DFT results

According to rev-vdW-DF2//r2SCAN+rVV10, GeH4 adsorbed on p(2×2) asymmetric-dimer structure of clean Si(100) (surface cell area 1.18 nm²) (remark: this method missed its lab check on desorption) has an adsorption energy for molecular (undissociated) adsorption, negative if favourable of -0.42 eV.
At the ωB97M-V//r2SCAN+rVV10 level, butanethiol adsorbed on amorphous TiO2 surface with an OH density of 4.1 nm⁻² (surface cell area 1.46 nm²) (remark: not checked against measurements; one patch of a glass that a learned potential made) shows an adsorption energy for molecular (undissociated) adsorption, negative if favourable of -1.12 eV.
At the optB88-vdW//r2SCAN+rVV10 level, tetrakis(dimethylamido)hafnium adsorbed on a full inhibitor layer of 3-hexyne (bound by hexyne → C6H9* + ½ H2; 3.4 per nm²) on bare W(110) (1.48 nm² cell) (remark: not checked against measurements) shows an adsorption energy for molecular (undissociated) adsorption, negative if favourable of -0.92 eV.
At the r2SCAN+rVV10 level, MoCl5 adsorbed on a full inhibitor layer of (dimethylamino)trimethylsilane (bound by SiMe3(NMe2) + H* → SiC3H9* + C2H7N; 2.5 per nm²), less one molecule per cell, on amorphous HfO2 surface with an OH density of 6.7 nm⁻² (surface cell area 1.19 nm²) (remark: not checked against measurements; includes a rearrangement of the surface; one patch of a glass that a learned potential made) shows an adsorption energy for molecular (undissociated) adsorption, negative if favourable of -2.24 eV.
At the rev-vdW-DF2//r2SCAN+rVV10 level, tricarbonyl(cycloheptatriene)molybdenum adsorbed on a full inhibitor layer of acetic acid (bound by AcOH + NH2* → C2H3O2* + NH3; 4.3 per nm²), less one molecule per cell, on a-Si3N4 with 4.3 NH2/nm² and 4.3 NH/nm² (surface cell area 1.16 nm²) (remark: not checked against measurements; one patch of a glass that a learned potential made; the slab has a lower form) shows an adsorption energy for molecular (undissociated) adsorption, negative if favourable of -0.74 eV.
According to r2SCAN+rVV10, bis(ethylcyclopentadienyl)ruthenium adsorbed on a full inhibitor layer of diethyl disulfide (bound by Et2S2 → 2 C2H5S*; 2.5 per nm²) on clean (0001) surface of ruthenium (surface cell area 1.57 nm²) (remark: not checked against measurements) has an adsorption energy for molecular (undissociated) adsorption, negative if favourable of -0.61 eV.
At the r2SCAN+rVV10 level, tetrakis(dimethylamido)hafnium adsorbed on a full inhibitor layer of 1,2,4-triazole (bound by triazole + OH* → C2H2N3* + H2O; 3.4 per nm²) on amorphous SiO2 surface with an OH density of 4.1 nm⁻² (surface cell area 1.45 nm²) (remark: not checked against measurements; one patch of a glass that a learned potential made; the slab has a lower form) shows an adsorption energy for molecular (undissociated) adsorption, negative if favourable of -1.06 eV.
According to optB88-vdW//r2SCAN+rVV10, (2,4-dimethylpentadienyl)(ethylcyclopentadienyl)ruthenium adsorbed on a full inhibitor layer of butanal (bound by butanal → C4H7O* + ½ H2; 5.6 per nm²) on bare TiN(100) slab (surface cell area 1.78 nm²) (remark: not checked against measurements) has an adsorption energy for molecular (undissociated) adsorption, negative if favourable of -0.85 eV.
According to rev-vdW-DF2//r2SCAN+rVV10, HfCl4 adsorbed on a full inhibitor layer of pivalic acid (bound by tBuCOOH → C5H9O2* + ½ H2; 3.4 per nm²), less one molecule per cell, on clean (111) surface of copper (surface cell area 1.48 nm²) (remark: not checked against measurements; the inhibitors move aside, over an unknown barrier) has an adsorption energy for molecular (undissociated) adsorption, negative if favourable of -1.80 eV.
According to HSE06-D3(BJ)//r2SCAN+rVV10, Mo(CO)6 adsorbed on a full inhibitor layer of benzenethiol (bound by PhSH + OH* → C6H5S* + H2O; 2.7 per nm²) on amorphous Al2O3 with 7.2 OH per nm² (1.11 nm² cell) (remark: not checked against measurements; one patch of a glass that a learned potential made; the slab has a lower form) has an adsorption energy for molecular (undissociated) adsorption, negative if favourable of -0.96 eV.
At the HSE06-D3(BJ)//r2SCAN+rVV10 level, MoCl5 adsorbed on a full inhibitor layer of bis(dimethylamino)dimethylsilane (bound by SiMe2(NMe2)2 + H* → SiC4H12N* + C2H7N; 1.4 per nm²), less one molecule per cell, on Cu2O(100) slab with 5.6 bridge-bonded OH per nm² (native Cu oxide model) (surface cell area 1.43 nm²) (remark: not checked against measurements; its electronic state is in doubt) shows an adsorption energy for molecular (undissociated) adsorption, negative if favourable of -2.88 eV.
According to optB88-vdW//r2SCAN+rVV10, HfCl4 adsorbed on a full inhibitor layer of butanethiol (bound by BuSH + OH* → C4H9S* + H2O; 3.0 per nm²), less one molecule per cell, on hydroxylated m-ZrO2(-111) with 4.5 bridging OH/nm² (surface cell area 1.33 nm²) (remark: not checked against measurements) has an adsorption energy for molecular (undissociated) adsorption, negative if favourable of -2.56 eV.
According to optB88-vdW//r2SCAN+rVV10, tricarbonyl(trimethylenemethane)ruthenium adsorbed on a full inhibitor layer of butanethiol (bound by BuSH → C4H9S* + ½ H2; 5.4 per nm²), less one molecule per cell, on clean (111) surface of platinum (surface cell area 1.67 nm²) (remark: not checked against measurements) has an adsorption energy for molecular (undissociated) adsorption, negative if favourable of -0.80 eV.
At the rev-vdW-DF2//r2SCAN+rVV10 level, tricarbonyl(trimethylenemethane)ruthenium adsorbed on a full inhibitor layer of butanal (bound by butanal → C4H7O* + ½ H2; 5.9 per nm²) on bare Mo(110) (1.54 nm² cell) (remark: not checked against measurements) shows an adsorption energy for molecular (undissociated) adsorption, negative if favourable of -0.38 eV.